We ran r2SCAN on ordered Sn0.5Ge0.5Se (space group Pmn2_1) and found that its r²SCAN mean in-plane hole mass is 0.20 m_0.